| Compound | Symmetry | Case | Theory | Remark | Result |
|---|---|---|---|---|---|
| a-InZnO (In:Zn = 1:2) | - | Zn atom (neighbours O at 1.93, 1.94, 2.01 and 2.05 Å; nearest metal Zn at 2.85 Å; 2.39 Å from the defect) at interstitial H (charge +1; as a hydroxyl; nearest metals Zn at 2.4 Å, Zn at 2.4 Å, Zn at 2.5 Å, Zn at 2.6 Å and In at 2.8 Å) | DFT-r2SCAN | not checked against measurements; a learned potential made the glass; without the cell's charged background, about 0.2 eV higher per unit of positive charge; with the core hole its sign may differ | initial-state Zn 1s binding-energy shift (relative to its element's mean in the defect-free film) 0.35 eV; initial-state Zn 1s binding-energy shift (relative to the same atom without the defect) 0.47 eV |
| first transition state in the aqueous cleavage of the Si-H bond of SiH(GeH3)2-H (a cluster model of SiGe) by F⁻ with NH4⁺ | - | 3 further explicit waters, etchant at 1 mol/L, its parts already together, associative path; at this point: Si-F forms | B3LYP-D4/C-PCM | - | Si-H distance (bond to the leaving group) 1.485 Å; magnitude of the imaginary frequency 111 cm-1; Si-F distance (forming bond) 2.259 Å; angle between the forming bond and the bond to the leaving group 80 degrees |
| amorphous InGaZnO4 with 6.9 × 10¹⁴ OH groups/cm² | - | reaction O-H* + SnMe(NMe2)3 → O-SnMe(NMe2)2* + HNMe2 (first ligand exchange), simulation cell of area 1.16 nm² | RPBE//r2SCAN+rVV10 | r2SCAN+rVV10 missed its lab check on barriers; no saddle was found; one patch of a glass that a learned potential made; the barrier from the intact adsorbed state is unknown | overall barrier (largest rise from any state to a later one, desorption included) 0.00 eV |
| cubic AlOs | Pm-3m | freestanding 4.03 nm thick membrane with (110) surface orientation, made, 19-atomic-layer film with current flowing along [001] at 300 K | PBEsol on rescaled r2SCAN geometries | not checked against measurements | ballistic conductance per width (Fermi level shifted by -0.2 eV) 63.8 G₀/nm; ballistic conductance per width (Fermi level shifted by -0.1 eV) 61.0 G₀/nm; ballistic conductance per width (Fermi level shifted by +0.1 eV) 58.3 G₀/nm; ballistic conductance per width (Fermi level shifted by +0.2 eV) 53.8 G₀/nm |
| clean Mo(110) | - | band of the antisymmetric C-H stretch of CH3 bonded to Si (2 modes per cell) at the reacting site before the step F* + SiMe3* → SiMe3F (earlier: SiMe3F dissociates at its bond to F), simulation cell of 1.1 nm² | r2SCAN+rVV10 | such values missed their lab check in r2SCAN+rVV10 | harmonic wavenumber (intensity-weighted mean) 3085 cm-1; anharmonic wavenumber (Morse estimate) 2956 cm-1; harmonic wavenumber with D in place of H 2280 cm-1 |
| O transport along the coincidence interface of Cu(111) with Ti(0001) | - | domain matching at 4:3 surface unit cells, 30° twist, Ti carrying strains of -0.6% and -0.6% | RPBE | the same calculation in r2SCAN missed its lab check; an idealized interface; the defect probably lies lower away from the interface; a lower state lies just beyond the searched zone | energy of the interstitial O above the most stable state of O there 0.00 eV |
| hydroxylated α-Al2O3(0001) (15.3 bridging OH nm⁻²) | - | reaction O-SiHCl2* + H2O → O-SiHCl(OH)* + HCl (co-reactant's ligand exchange; following O-H* + SiHCl3 → O-SiHCl2* + HCl; the grafted Si is bonded to one O of the surface), simulation cell of area 1.37 nm² | HSE06-D3(BJ)//r2SCAN+rVV10 | not checked against measurements | adsorption energy before reaction (negative if bound) -0.65 eV; reaction energy (from the separated reactants to the separated products) -0.07 eV; reaction energy (from the separated reactants to the separated products, at the best site found) -0.21 eV; reaction energy (from the separated reactants to the adsorbed products, before desorption) -0.31 eV; desorption energy of the gaseous product 0.25 eV |
| a-InZnO (In:Zn = 2:1) | - | In atom (bonded to 5 O; 3.85 Å from the defect) at an O vacancy holding two H (charge +2; as one H on metal and a hydroxyl; the missing O was bonded to 1 In and 2 Zn; nearest metals Zn at 1.7 Å, In at 2.1 Å, Zn at 2.5 Å, In at 3.4 Å and In at 3.5 Å) | DFT-r2SCAN | not checked against measurements; a learned potential made the glass; without the cell's charged background, about 0.2 eV higher per unit of positive charge; with the core hole its sign may differ | initial-state In 1s binding-energy shift (relative to its element's mean in the defect-free film) 0.20 eV; initial-state In 1s binding-energy shift (relative to the same atom without the defect) 0.02 eV |
| Ru(CH3CH(CH2)CH3)Cl3* on Al–Ru-terminated RuAl(110) | - | - | rev-vdW-DF2 | this method missed its lab check | formation energy (against Ru(s), CH4(g), HCl(g) and H2(g)) -0.84 eV |
| Al2SbAs | P-4m2 | C on Sb's site, an ordered alloy | DD-RSH-CAM | - | distance from the C atom to its nearest neighbour, Al (charge -1) 2.03 Å; displacement of the C atom from the lattice site (charge -1) 0.01 Å |
| amorphous multicomponent oxide with In, Ga and Zn cations in a mole ratio of 2:3:1 | - | In atom (bonded to 6 O; 3.48 Å from the defect) at interstitial H (charge +1; as a hydroxyl; nearest metals Ga at 2.4 Å, Ga at 2.5 Å, Ga at 3.2 Å, Ga at 3.2 Å and In at 3.5 Å) | DFT-r2SCAN | such values missed their lab check, which had only other elements; a learned potential made the glass; includes a lasting rearrangement of the glass; the sign means little, as η is near 1 | quadrupole coupling C_Q of ¹¹⁵In 159 MHz; field-gradient asymmetry η 0.91 |
| rutile TiO2 | P42/mnm | Os on Ti's site, charge 0, spin 1, about D2h symmetry, nucleus: Os with 6 O at 1.95 to 2.01 Å, part of the defect and with the most spin | PBEsol on HSE06 geometries | transition-metal guests' couplings missed their lab check; the orbital term is left out, and may be large; the isotropic part lacks core polarization | axial ¹⁸⁹Os hyperfine coupling b (A∥ = a + 2b) 33.7 MHz |
| additional zirconium atom in the amorphous W64B20N16 matrix | - | seeded in the largest open-volume sites and relaxed, site-averaged | PBEsol on r2SCAN geometries | not checked against measurements; a learned potential made the glass | solution energy (against bulk Zr) -0.39 eV |
| Si(111):H (one H per top-layer Si) | - | reaction Si-H* + Zr(NMe2)4 → Si-Zr(NMe2)3* + HNMe2 (ligand exchange on a hydrogen-ended surface), simulation cell of area 1.15 nm² | HSE06-D3(BJ)//r2SCAN+rVV10 with a ωB97M-V cluster correction | not checked against measurements | adsorption energy before reaction (negative if bound) -0.74 eV; reaction energy (from the separated reactants to the separated products) -0.36 eV; reaction energy (from the separated reactants to the adsorbed products, before desorption) -0.68 eV; desorption energy of the gaseous product 0.32 eV |
| surface dissociation step HfF3* + * → HfF2* + F* on Hf/N-terminated HfN(100) | - | - | harmonic transition-state theory on RPBE//rev-vdW-DF2 | - | log10 of the forward rate constant in s⁻¹ (200 °C) -0.5; log10 of the forward rate constant in s⁻¹ (300 °C) 1.7; log10 of the forward rate constant in s⁻¹ (400 °C) 3.3; log10 of the backward rate constant in s⁻¹ (300 °C, per site at unit coverages) 4.3 |
| shorted metal-ferroelectric-metal structure of Pca2_1 Hf0.5Zr0.5O2(001) with Mo(110) as top and bottom electrodes | - | 8 cation planes thick, ordered alloy, bcc Mo strained to fit the film, abrupt single-domain model, polarization counted from cubic fluorite, with Ti in place of the metal of the electrode's first plane at its top interface, at the bottom electrode | r2SCAN+rVV10 | this method missed its lab check; a band edge is near the Fermi level in r2SCAN+rVV10, so carriers may spill into the film; includes any change in the interface's bonding | effective screening length -0.015 Å |